Simulation summary

r²SCAN on HSE06 geometries predicts that Ir_Al in wurtzite aluminum nitride (charge +1, spin 1/2, about C1 symmetry, nucleus: Al with 4 N at 1.87 to 1.92 Å, 3.17 Å from the atom with the most spin) (remark: the isotropic part lacks core polarization) has an isotropic ²⁷Al hyperfine coupling a of 21.4 MHz and an axial ²⁷Al hyperfine coupling b (A∥ = a + 2b) of 1.33 MHz.